DFT results

Crystal; Space group; Case; Method; Result; measured
Ga3AlN4; Cm; on the lattice of In3AlN4; MS2; calculated electronic band gap 0.88 eV; Al0.25Ga0.75N (alloy): optical gap = 4.2 eV (film, nanostructure, 10 K, approximate absorption edge, waveguide layer in GaN quantum dot heterostructure, photoluminescence excitation)
BaGa2O4 (barium gallate); Cc; fixed PbGa2O4 cell; GGA-PBEsol; "average nearest-neighbor distance 1.946 Å; mean bond length between the Ba site and its 3 nearest neighbours 2.661 Å"; -
ScCl3 (scandium chloride); -; isolated sheet, fixed FeCl3 cell; HSE03; calculated smallest direct gap 5.000 eV; -
CaSrSn2O6; Amm2; -; MACE-MPA-0 (machine-learned potential); wavenumber of the lowest-lying optical phonon at the Brillouin zone centre (negative if imaginary) -90.28 cm^-1; -